Calculated properties

Task: estimate the r2SCAN meta-GGA result for the CaGeSiO$_{5}$ (100) surface (#15).
Answer: ionisation energy 6.9 eV

Task: estimate the r2SCAN meta-GGA result for the (10-14) surface of Mn2Rh3Sb (P-3m1).
Answer: surface formation energy 1.5 J/m^2

Q: What does r2SCAN meta-GGA give for the Li-Mg-Ni compound Li$_{8}$MgNi (#129)?
A: The formation energy from the elements is 0.0 eV/atom.

Task: estimate the r2SCAN+rVV10 result for the (100) facet of Zn$_{4}$Be$_{16}$Se$_{19}$ (zinc beryllium selenide) (#82) (remark: perhaps lowered by a distortion).
Answer: surface formation energy 1.1 J/m^2

Task: estimate the r2SCAN+U result for Ni$_{4}$MnGe$_{3}$O$_{12}$ (#148).
Answer: crystal density 6.05 g/cm3 and energy relative to competing phases 21 meV atom⁻¹

Q: What does r2SCAN meta-GGA give for Na4CaWN4 (Cm)?
A: The shear modulus μ is 25 GPa and the tensile modulus is 65 GPa.

Task: estimate the r2SCAN+U result for PtMoO$_{4}$ (platinum molybdenum oxide) (#14).
Answer: crystal density 6.02 g/cm3

Task: estimate the r2SCAN meta-GGA result for NaInH$_{4}$ (sodium indium hydride) (#63).
Answer: bulk modulus 13 GPa

Q: What does r2SCAN+rVV10 give for the Sr-Rh-Zn compound Sr$_{3}$RhZn$_{2}$ (#62)?
A: The cell volume per atom is 30 Å³/atom.

Q: What does r2SCAN meta-GGA give for Mg$_{32}$TeSe$_{25}$S$_{6}$ (#156)?
A: The crystal density is 3.09 g/cm3, the energy relative to competing phases is 9 meV atom⁻¹ and the crystal binding energy relative to isolated atoms is 3.64 eV/atom.

Task: estimate the r2SCAN+rVV10 result for Sr$_{4}$Bi$_{2}$ScInO$_{12}$ (#2).
Answer: theoretical E$_{gap}$ 2.1 eV

Task: estimate the HSE06 hybrid DFT result for K$_{3}$Li$_{4}$Ba$_{4}$Zn$_{4}$InF$_{24}$ (#215).
Answer: theoretical E$_{gap}$ 5.8 eV

Q: What does r2SCAN+rVV10 give for Cs$_{2}$Li$_{6}$Sb$_{2}$Te (#166)?
A: The shear modulus μ is 12 GPa and the tensile modulus is 27 GPa.

Q: What does r2SCAN meta-GGA give for BaTiW29Al4Ge2B32 (Cmmm)?
A: The cell volume per atom is 11 Å³/atom.

Q: What does r2SCAN meta-GGA give for the (001) facet of Ta-W-Mo compound TaW$_{2}$Mo (#51)?
A: The surface formation energy is 3.1 J/m^2.

Task: estimate the r2SCAN+U result for the MgVP$_{4}$O$_{12}$ (100) surface (#15).
Answer: surface formation energy 0.9 J/m^2

Task: estimate the HSE06 hybrid DFT result for cubic calcium metagermanate perovskite.
Answer: theoretical E$_{gap}$ 2.9 eV

Q: What does DFT (PBEsol) give for WNi$_{12}$Ge$_{3}$ (tungsten nickel germanide) (#229)?
A: The shear modulus μ is 95 GPa and the tensile modulus is 250 GPa.

Q: What does DD-r2SCANH give for LiScS$_{2}$ (lithium scandium sulfide) (#59)?
A: The DD-r²SCANH direct–fundamental gap difference E$_{g}$,dir − E$_{g}$ is 0.05 eV.

Task: estimate the r2SCAN meta-GGA result for yttrium oxide hydroxide (#11).
Answer: surface energy weighted by Wulff facet area fractions 0.63 J/m^2, surface area fraction of the dominant form on the equilibrium crystal shape 34 %, Wulff shape flatness 1.81, elongation of the Wulff shape 1.17, particle sphericity from the Wulff construction 0.83 and 5 nm particle formation energy -2.803 eV/atom

Q: What does DD-r2SCANH with spin-orbit coupling give for Sr$_{2}$AgTcO$_{6}$ (strontium silver technetium oxide) (#14)?
A: The DD-r²SCANH direct–fundamental gap difference E$_{g}$,dir − E$_{g}$ is 0.00 eV.

Q: What does r2SCAN+U+rVV10 give for NiW$_{2}$O$_{7}$ (nickel tungsten oxide) (#13)?
A: The magnetic moment is 0.0 μ_B/atom.

Task: estimate the r2SCAN meta-GGA result for cobalt monogermanide (#191).
Answer: shear modulus μ 105 GPa and tensile modulus 264 GPa

Q: What does an optimally tuned hybrid (PBE-based, with a spin-orbit correction) give for Li$_{4}$GeSe$_{4}$ (#62)?
A: The theoretical E$_{g}$^dir − E$_{g}$ (optimally tuned hybrid) is 0.16 eV.

Q: What does r2SCAN meta-GGA give for the Ba-Pt-Au compound BaPtAu$_{4}$ (#187)?
A: The formation energy from the elements is -0.5 eV/atom.

Task: estimate the r2SCAN+D4 result for Si$_{2}$Te (#63).
Answer: shear modulus μ 21 GPa and tensile modulus 52 GPa

Task: estimate the r2SCAN meta-GGA result for Lu2C (P-3m1).
Answer: cell volume per atom 21 Å³/atom

Q: What does vdW-DF3-opt2 give for Pb$_{3}$Sn$_{3}$Se$_{5}$S (#8)?
A: The crystal density is 7.09 g/cm3 and the energy relative to competing phases is 30 meV atom⁻¹.

Q: What does HSE06 hybrid DFT give for Bi$_{16}$O$_{25}$ (bismuth oxide) (#1)?
A: The theoretical E$_{gap}$ is 2.3 eV.

Q: What does HSE06 hybrid DFT give for Cu$_{2}$Ta$_{4}$O$_{11}$ (copper tantalum oxide) (#15)?
A: The theoretical E$_{gap}$ is 2.5 eV.

Q: What does RPBE give for the (100) surface of InGa3As4 (P-43m) (remark: relaxed again to a volume 9% larger than its try's)?
A: The C adsorption energy (RPBE) is 4.27 eV.

Task: estimate the HSE06 hybrid DFT result for Li$_{2}$VO$_{3}$(OH) (#4).
Answer: theoretical E$_{gap}$ 4.7 eV